Q: What does RPBE ΔSCF on r2SCAN+rVV10 geometries give for a surface Ir atom (bonded to 9 Ir, and to C of the adsorbate; 0.1 Å above the adsorbate-free surface's top heavy atom) beside intact adsorbed RuCp2 on pristine iridium (111) substrate (coverage 0.98 per nm²) (remark: its lab check passed, but had no case like this; partly dissociated, with a bond stretched by over 18%; at best metastable, as a reacted form is lower)?
A: The EB(Ir 4f7/2) (EF = 0, calibrated to one experimental line) is 60.51 eV and the Ir 4f7/2 chemical shift referenced to the substrate's own Ir 4f7/2 line is -0.30 eV.